First-principles data

According to rev-vdW-DF2, CoPS3 [C2/m] has a cell volume per atom of 17.3 Å3/atom. According to DFT-PBEsol, K₂SnGeBr₆ [Pm, monoclinic] has a formation energy of -1.24 eV/atom. According to PBE+U, Rb₂FeCoF₆ [Fm3̄m, cubic] has a magnetic moment of 0.70 μB per atom. At the DFT-PBE level, B2 PdAl [Pm-3m] shows a cell volume per atom of 14.6 Å3/atom.